crystal  space group  case  functional  result
Y2BiO5  P1  -  r²SCAN+rVV10  calculated least direct gap 1.38 eV
Sc2Ge2TeF13  #2  -  DD-RSH-CAM with spin-orbit coupling  calculated excess of the least direct gap over the band gap by DD-RSH-CAM 0.00 eV
Zn2Co4MoHf  #123  double counting: fixed, bands: pbesol, kelvin: 600  PBEsol+DMFT at 600 K with a fixed double counting  magnetic ions' share of the states at the poorer edge of the gap by DMFT, taken as 0 if there is no gap or a wide band sets it 0.00 %
Os3V5B12  #187  -  r2SCAN meta-GGA  bulk modulus 307 GPa